wurtzite GaN, Mn-N pair (Mn_Ga–N_i), charge -1, spin 2, about Cs symmetry, nucleus: Mn with 5 N at 1.92 to 2.12 Å, part of the defect and with the most spin by DD-PBE0 on HSE06 geometries (remark: transition-metal guests' couplings missed their lab check; the orbital term is left out, and may be large) -> ⁵⁵Mn isotropic hyperfine coupling constant -103 MHz, axial hyperfine constant b(⁵⁵Mn) (A∥ = A_iso + 2b) 21.9 MHz
the reaction HCOOH* → CHOH* + O* on Rh(111) precovered with 1.9 acac per nm², 1.57 nm² cell, acac: acetylacetonate by rev-vdW-DF2 (remark: this method missed its lab check on clean surfaces' barriers; the barrier may be too high, as the path starts above the reactants' lowest state) -> activation energy (Ea) relative to the adsorbed reactant state 1.11 eV, Ea,rev (from separately adsorbed products) 0.91 eV, transition-state level on the energy profile, with the gas-phase reactant as zero 0.31 eV
4H-SiC, As-Cl pair (As_Si–Cl_C), on the hexagonal site of C and the hexagonal site of Si, net spin 1 μB at charge +1 and 0 μB at charge 0 by r2SCAN meta-GGA (remark: depends on the cell's size) -> mass-weighted structural difference ΔQ = (Σ mi ΔR_i²)^½ between charge states +1 and 0 0.95 amu^½ Å, largest atomic displacement between the +1 and 0 charge states 0.13 Å
the gas-phase ligand exchange WBr5 + TiCl4 → WBr4Cl + TiBrCl3 by ωB97X-D3(BJ) -> transition-state entropy at 298 K and 1 bar (relative to the separated reactants, doublet path, step 1 of 2) -172.5 J/(mol K), zero-point contribution to the transition-state enthalpy (relative to the separated reactants, doublet path, step 1 of 2) 1.4 kJ/mol